First-principles data

When BaInBO3F2 (P6_3/m) is calculated with DFT-r2SCAN (remark: without LO-TO splitting), the highest Γ-point phonon frequency is 1280 cm-1.
We ran MVS on Sn7C (Pmm2) (-0.75% uniaxial strain along [001]) and found that its D(E) averaged from about 0.2 eV below to about 0.2 eV above E_F is 0.087 states/eV per atom.
When Mg2CdHgZn2Te6 (P2) ((001) biaxial strain, ε = +2.4%) is calculated with DFT-PBEsol, the calculated bandgap energy is 0.21 eV.
When Lu3FeSb (Pm-3m) is calculated with HSEsol, the compression modulus is 67 GPa.